Simulation summary

FeCo3 (Fm-3m) / DFT (r2SCAN) / single-crystal elastic constant C11: 285 GPa / single-crystal elastic constant C12: 163 GPa / single-crystal elastic constant C44: 147 GPa
MnCr2MoO8 (manganese chromium molybdenum oxide) (Cmmm) / r2SCAN+U / colour parameter L*: 59 / a*: -1 / CIELAB b* (+ yellow, − blue): 10 / CIELAB chroma C*: 10